First-principles data

[HSE06//r2SCAN+rVV10] reconstructed hydroxylated hexagonal La₂O₃(0001) (OH-terminated) with 2.5 OH/nm² replaced by Cl, lateral cell area of 1.20 nm²: change in the vacuum level from the unmodified surface, with potentials aligned deep in the slab = 1.26 eV
[RPBE//r2SCAN+rVV10] initially clean α-Al₂O₃(0001) surface after adsorption of 15.3 HCl molecules per nm², lateral cell area of 1.37 nm² (remark: a rebuilt layer, which a real surface needn't reach): change in the vacuum level from the unmodified surface, with potentials aligned deep in the slab = 2.80 eV
[r2SCAN+rVV10] initially bare (10-10) surface of wurtzite ZnO, with 8.9 nm⁻² O each replaced by 2 F, lateral cell area of 1.34 nm²: change in the vacuum level from the unmodified surface, with potentials aligned deep in the slab = 1.77 eV
[rev-vdW-DF2//r2SCAN+rVV10] a rearranged form of bare monoclinic HfO2(001), after replacing 0.9 O per nm² by 2 F each, 1.05 nm² cell (remark: a rebuilt layer, which a real surface needn't reach): change in the vacuum level from the unmodified surface, with potentials aligned deep in the slab = -0.07 eV
[rev-vdW-DF2//r2SCAN+rVV10] HF-adsorbed rutile TiO₂(110) (surface density 5.2 HF nm⁻², no preadsorbed species), lateral cell area of 1.15 nm² (remark: a rebuilt layer, which a real surface needn't reach; sensitive to the slab's thickness): change in the vacuum level from the unmodified surface, with potentials aligned deep in the slab = -0.09 eV
[HSE06//r2SCAN+rVV10] Cl-decorated MoS₂ single layer, 2.9 Cl adatoms per nm², lateral cell area of 1.40 nm² (remark: a rebuilt layer, which a real surface needn't reach; this coverage is unstable against its neighbours, or a lower structure was missed): change in the vacuum level from the unmodified surface, with potentials aligned deep in the slab = 0.60 eV
[HSE06//r2SCAN+rVV10] Cl/AlN(10-10) with 4.3 Cl atoms nm⁻² adsorbed on the originally clean surface, lateral cell area of 0.93 nm² (remark: a rebuilt layer, which a real surface needn't reach): change in the vacuum level from the unmodified surface, with potentials aligned deep in the slab = 1.75 eV
[rev-vdW-DF2//r2SCAN+rVV10] initially bare rutile SnO2(110), after replacing 7.0 O per nm² by 2 Cl each, 1.29 nm² cell (remark: a rebuilt layer, which a real surface needn't reach; sensitive to the slab's thickness): change in the vacuum level from the unmodified surface, with potentials aligned deep in the slab = 0.39 eV
[r2SCAN+rVV10] fluorinated bixbyite In₂O₃ (111) surface, 3.4 bridging fluorine atoms per nm², after replacing 1.7 O per nm² by 2 F each, lateral cell area of 1.78 nm²: change in the vacuum level from the unmodified surface, with potentials aligned deep in the slab = 0.23 eV
[rev-vdW-DF2//r2SCAN+rVV10] pristine monoclinic ZrO₂(-111) slab after swapping 5.3 O atoms per nm² for 2 Cl atoms each, lateral cell area of 1.33 nm² (remark: a rebuilt layer, which a real surface needn't reach): change in the vacuum level from the unmodified surface, with potentials aligned deep in the slab = 2.12 eV
[r2SCAN+rVV10] hydroxylated α-quartz SiO₂(0001) (9.7 geminal silanols/nm²) after adsorption of 1.4 HF/nm², lateral cell area of 1.44 nm²: change in the vacuum level from the unmodified surface, with potentials aligned deep in the slab = -0.34 eV
[rev-vdW-DF2//r2SCAN+rVV10] rearranged clean β-Ga₂O₃(010) + 5.1 adsorbed HCl per nm², lateral cell area of 1.37 nm² (remark: a rebuilt layer, which a real surface needn't reach): change in the vacuum level from the unmodified surface, with potentials aligned deep in the slab = -0.33 eV
[RPBE//r2SCAN+rVV10] HCl-treated bixbyite Y₂O₃(111) (bare before treatment, 0.5 HCl/nm² adsorbed), lateral cell area of 1.94 nm²: change in the vacuum level from the unmodified surface, with potentials aligned deep in the slab = 0.06 eV
[r2SCAN+rVV10] initially clean GaN(10-10) with 4.1 adsorbed HCl molecules per nm², lateral cell area of 0.99 nm²: change in the vacuum level from the unmodified surface, with potentials aligned deep in the slab = 1.33 eV
[rev-vdW-DF2//r2SCAN+rVV10] Si0.5Ge0.5(100), with OH on each dimer's Si and H on its Ge, on alternate sides of the row, after replacing 1.6 OH per nm² by Cl, lateral cell area of 1.23 nm² (remark: one random arrangement of the alloy; r2SCAN+rVV10 missed its lab check on level shifts): change in the vacuum level from the unmodified surface, with potentials aligned deep in the slab = 0.39 eV
[r2SCAN+rVV10] Si(100)-(2×1), with one H on each dimer atom, after replacing 3.4 H per nm² by Cl, 1.18 nm² cell (remark: this method missed its lab check on level shifts): change in the vacuum level from the unmodified surface, with potentials aligned deep in the slab = 0.69 eV